MnTiO3 (space group Pnma), (100) surface, 10.6 Å film by PET-OMat-S (machine-learned potential) (remark: not the ground state) -> E_surf 0.84 J/m²
CrB-type strontium monogermanide (space group Cmcm, No. 63), (001)-oriented surface, slab thickness = 6.2 Å by r²SCAN -> E_surf 0.74 J/m²
MgHfNiCu (space group F-43m, No. 216), (110)-oriented surface, slab thickness = 8.8 Å by SevenNet-0 (machine-learned potential) -> E_surf 1.25 J/m²
InGa2P2Sb (space group Imm2, No. 44), (010)-oriented surface, slab thickness = 10.3 Å by LDA (remark: doubtful: it includes the strain energy of another functional's geometry) -> E_surf 0.74 J/m²
YAgSe2 (space group P-421m, No. 113), (100)-oriented surface, slab thickness = 6.6 Å by r²SCAN -> E_surf 0.50 J/m²
sodium iron trifluoride (NaFeF3) (space group Pnma, No. 62), (100)-oriented surface, slab thickness = 11.3 Å by GGA-PBEsol -> E_surf 0.46 J/m²
In5AsSb4 (space group R-3m, No. 166), (11-20)-oriented surface, slab thickness = 8.4 Å by r²SCAN (remark: doubtful: it includes the strain energy of another functional's geometry) -> E_surf 0.44 J/m²
Bi2Se2Te (space group Immm, No. 71), (100)-oriented surface, slab thickness = 10.6 Å by GGA-PBEsol -> E_surf 0.46 J/m²
Zr2ZnAl (space group I4/mmm, No. 139), (100)-oriented surface, slab thickness = 8.6 Å by r²SCAN+SOC -> E_surf 1.66 J/m²
SrNiSi (space group P213, No. 198), (110)-oriented surface, slab thickness = 8.8 Å by SevenNet-0 (machine-learned potential) -> E_surf 0.74 J/m²
CdHgS2 (space group R3m, No. 160), (11-20)-oriented surface, slab thickness = 8.3 Å by GGA-PBEsol -> E_surf 0.32 J/m²
Sr2ZnAl3 (space group Cm, No. 8), (010)-oriented surface, slab thickness = 7.0 Å by r²SCAN -> E_surf 0.90 J/m²
holmium oxyfluoride (HoOF) (space group R-3m, No. 166), (0001)-oriented surface, slab thickness = 6.3 Å by SevenNet-l3i5 (machine-learned potential) -> E_surf 1.04 J/m²
Co2AlSi (space group Fm-3m, No. 225), (110)-oriented surface, slab thickness = 7.9 Å by WC (remark: doubtful: it includes the strain energy of another functional's geometry) -> E_surf 1.73 J/m²
Co3Si (space group Cmcm, No. 63), (001)-oriented surface, slab thickness = 10.9 Å by r²SCAN+rVV10 (remark: doubtful: it includes the strain energy of another functional's geometry) -> E_surf 2.70 J/m²
SrCeI4 (space group C2/c), (100) surface, 8.3 Å film by GGA-PBEsol -> E_surf 0.28 J/m²